First-principles data

According to PBE+D3(BJ), Se substituting for S (next to 3 Re) in ReSnS4 [P-6m2] (1 out of 16) has a cell parameter a of 3.423 angstrom, a c-axis lattice parameter of 11.69 angstrom, an average of the 3 shortest interatomic distances from the doping site of 2.578 angstrom and a ΔV/V (per-atom volumes) of 0.783 %.
At the revPBE level, MnLaSi [P4/nmm] (remark: doubtful: it includes the strain energy of another functional's geometry) shows a ΔH_f of -0.49 eV atom⁻¹.
At the PBE+D3(BJ) level, ordered HfSe0.75S1.25 [Cm] shows a calculated density of 6.767 g/cm³, an average nearest-neighbor distance of 2.571 angstrom, a cell parameter a of 12.63 angstrom, a lattice constant b of 7.294 angstrom, a c-axis lattice parameter of 5.921 angstrom and an angle β between the conventional lattice vectors a and c of 90.62 degrees.
According to DFT (LDA), InSc2N3(100) surface [C2/m] (slab thickness = 9.5 Å) has an IP of 4.47 eV.
At the DFT-PBEsol level, TaZrO4 [I41md] shows a volume per atom of 12.2 A^3/atom.
According to PBE+D3, the (110) surface of stishovite (SiO2) [P42/mnm] (9.0 Å film) has a conduction band minimum below the vacuum level of 4.34 eV. In experiments on SiO2 (amorphous), the electron affinity is 0.9 eV (300 K, approximate).
According to DFT-PBE, LiH(110) surface [Fm-3m] (slab thickness = 5.7 Å) has a conduction band minimum below the vacuum level of 1.15 eV.
At the MACE-MPA-0 (machine-learned potential) level, a neutral Ta monovacancy in LiGeTaO5 [C2/c] (32-atom cell, chemical potentials of the pure elements) shows an E_form of 18.19 eV.